Calculated properties

Q: What does r2SCAN+rVV10 give for tetragonal CsRb2Br3 [I4/mmm]?
A: The density is 3.53 g/cm³, the energy above competing phases is 26 meV/atom and the cohesive energy is 3.13 eV/atom.

Task: estimate the r2SCAN+rVV10 result for RbAuI2 [I-42m].
Answer: density 5.59 g/cm³, energy above competing phases 37 meV/atom and cohesive energy 2.75 eV/atom

Task: estimate the r2SCAN+rVV10 result for Cs2GeF6 [Fm-3m].
Answer: density 4.33 g/cm³, energy above competing phases -58 meV/atom and cohesive energy 4.28 eV/atom
As measured, Cs2GeF6 (Fm-3m) has a density of 4.1 g/cm³ (I1_1).

Q: What does r²SCAN give for orthorhombic Ti3O [Immm]?
A: The density is 4.89 g/cm³, the energy above competing phases is 96 meV/atom, the cohesive energy is 5.66 eV/atom and the states at Fermi level is 0.76 per eV per atom.

Task: estimate the r²SCAN result for LiMn4GaAs4 [I-42m].
Answer: density 4.77 g/cm³ and cohesive energy 3.32 eV/atom

Q: What does r²SCAN give for rhombohedral Ni2ZrSnS6 [R3]?
A: The density is 4.54 g/cm³, the energy above competing phases is 89 meV/atom and the cohesive energy is 4.39 eV/atom.

Q: What does r²SCAN give for orthorhombic ScZrNi2 [Amm2]?
A: The density is 6.42 g/cm³, the energy above competing phases is 15 meV/atom, the cohesive energy is 5.20 eV/atom and the states at Fermi level is 0.62 per eV per atom.

Task: estimate the PBE result for cubic BaRh4P12 [Im-3].
Answer: density 5.61 g/cm³, energy above competing phases 32 meV/atom, cohesive energy 4.57 eV/atom and states at Fermi level 0.44 per eV per atom

Q: What does r²SCAN give for Pt4Sn3Bi2 [P63/mmc]?
A: The density is 12.15 g/cm³, the energy above competing phases is 48 meV/atom, the cohesive energy is 4.57 eV/atom and the states at Fermi level is 0.43 per eV per atom.

Task: estimate the r2SCAN+rVV10 result for rhombohedral GaSiS [R-3m].
Answer: density 3.37 g/cm³, energy above competing phases 27 meV/atom and cohesive energy 4.13 eV/atom

Q: What does r2SCAN+U give for cubic Ba2TaMoO6 [Fm-3m]?
A: The density is 7.71 g/cm³ and the energy above competing phases is -72 meV/atom.

Q: What does r²SCAN give for double perovskite strontium magnesium tungstate [I4/m]?
A: The density is 6.44 g/cm³, the energy above competing phases is -55 meV/atom and the cohesive energy is 6.05 eV/atom.

Q: What does r²SCAN give for PaCo2Si2 [I4/mmm]?
A: The density is 9.28 g/cm³, the energy above competing phases is -89 meV/atom, the cohesive energy is 5.74 eV/atom and the states at Fermi level is 0.49 per eV per atom.

Task: estimate the r²SCAN result for tetragonal Mg3Ni5Ga2H3 [P4/mmm].
Answer: density 6.16 g/cm³, energy above competing phases 45 meV/atom, cohesive energy 3.44 eV/atom and states at Fermi level 0.29 per eV per atom

Task: estimate the r²SCAN result for KCrO2 [R-3m].
Answer: density 4.28 g/cm³ and cohesive energy 4.65 eV/atom

Q: What does r²SCAN give for C14 ScFe2 [P63/mmc]?
A: The density is 5.93 g/cm³, the energy above competing phases is 18 meV/atom, the cohesive energy is 4.60 eV/atom and the states at Fermi level is 0.69 per eV per atom.

Task: estimate the r2SCAN+rVV10 result for tetragonal Ta3CoTe [P4/nmm].
Answer: density 12.93 g/cm³, energy above competing phases 202 meV/atom, cohesive energy 6.57 eV/atom and states at Fermi level 0.65 per eV per atom

Task: estimate the r²SCAN result for tetragonal CuFeSeS [I-4m2].
Answer: density 4.72 g/cm³, energy above competing phases 18 meV/atom and cohesive energy 3.96 eV/atom

Q: What does r²SCAN give for monoclinic Sr2ScRuO6 [C2/m]?
A: The density is 5.47 g/cm³, the energy above competing phases is -70 meV/atom and the cohesive energy is 5.87 eV/atom.

Q: What does r2SCAN+rVV10 give for Pb3CdO4Br2 [I-4m2]?
A: The density is 7.43 g/cm³, the energy above competing phases is 138 meV/atom and the cohesive energy is 3.56 eV/atom.

Q: What does r²SCAN give for tetragonal Sr5Ni2O4Cl6 [I4/mmm]?
A: The density is 3.80 g/cm³, the energy above competing phases is 71 meV/atom and the cohesive energy is 4.65 eV/atom.

Q: What does r²SCAN give for trigonal Cr2Ru2C [P-3m1] (spin polarisation off)?
A: The density is 9.47 g/cm³, the cohesive energy is 5.36 eV/atom and the states at Fermi level is 0.75 per eV per atom.

Task: estimate the r2SCAN+rVV10 result for tetragonal Cs3AuPb4 [P-4m2].
Answer: density 6.64 g/cm³, energy above competing phases 32 meV/atom and cohesive energy 2.66 eV/atom

Q: What does r2SCAN+rVV10 give for CsTaCl6 [R-3]?
A: The density is 3.87 g/cm³, the energy above competing phases is 7 meV/atom and the cohesive energy is 4.04 eV/atom.

Task: estimate the r²SCAN result for LiEuAs [P-6m2].
Answer: density 5.75 g/cm³, energy above competing phases 87 meV/atom, cohesive energy 3.33 eV/atom and states at Fermi level 0.50 per eV per atom

Q: What does r²SCAN give for La2BeSi3O10 [P32]?
A: The density is 4.48 g/cm³, the energy above competing phases is 9 meV/atom and the cohesive energy is 6.71 eV/atom.

Task: estimate the r2SCAN+rVV10 result for orthorhombic Na3Al2Bi3 [Cmcm].
Answer: density 5.33 g/cm³, cohesive energy 2.57 eV/atom and states at Fermi level 0.035 per eV per atom

Q: What does r²SCAN give for orthorhombic ZrTiSi [Pnma]?
A: The density is 5.21 g/cm³, the energy above competing phases is 23 meV/atom, the cohesive energy is 5.83 eV/atom and the states at Fermi level is 0.61 per eV per atom.

Q: What does r²SCAN give for hexagonal CaBeSi [P63/mmc]?
A: The density is 2.25 g/cm³, the energy above competing phases is 27 meV/atom, the cohesive energy is 3.91 eV/atom and the states at Fermi level is 0.21 per eV per atom.

Task: estimate the r²SCAN result for monoclinic MnSb2S4 [C2/m].
Answer: density 4.10 g/cm³, energy above competing phases 3 meV/atom and cohesive energy 3.41 eV/atom
Experiment gives MnSb2S4 (Pnma) a density of 4.512 g/cm³ (single crystal, 295 K, X-ray density, single-crystal X-ray diffraction).

Task: estimate the PBE result for rhombohedral K4ZnAs2 [R-3m].
Answer: density 2.35 g/cm³, energy above competing phases -68 meV/atom and cohesive energy 1.97 eV/atom

Q: What does r²SCAN give for tetragonal BaSr2WO6 [I-4]?
A: The density is 6.44 g/cm³, the energy above competing phases is 26 meV/atom and the cohesive energy is 6.03 eV/atom.